Formula & Space group & Case & Theory & ε_s (AMSET input) & Effective phonon energy for polar optical scattering [meV] \\
\hline
Au3AgO6 & P1 & temperature: 900, bands: hse06, carriers: electrons, doping: 19 & phonons at Γ and the response to a field (r2SCAN) & 10.7 & 57 \\
Mg3BiSb5 & I212121 & - & phonons at Γ and the response to a field (r2SCAN+rVV10) & 19.1 & 17 \\